Hf2PdH2 [I4/mmm]; anisotropic Eliashberg theory in PBEsol; superconducting temperature by anisotropic Eliashberg theory 5.0 K